Computed values

Calculations on interstitial Ru at the 30° Shockley partial in Si in Fd-3m (Burgers vector 1/6⟨112⟩, line along ⟨110⟩, glide plane (111), core structure: glide set, with its core atoms paired along the line, one defect per 15.4 Å of line) with r²SCAN (remark: this method missed its lab check) yield a binding energy to the dislocation (positive if they attract, Fermi level 0.14 eV above the valence band) of 0.45 eV and a binding energy to the dislocation (positive if they attract, Fermi level 0.73 eV above the valence band) of 0.57 eV.
Calculations on P on C's site at the Si core of the basal 90° Shockley partial in SiC in P63mc (4H polytype, Burgers vector 1/3⟨1-100⟩, line along ⟨11-20⟩, glide plane (0001), core structure: glide set, with the single-period reconstruction, one defect per 12.3 Å of line) with r²SCAN (remark: this method missed its lab check in Si) yield a binding energy to the dislocation (positive if they attract, charge +1) of 1.66 eV.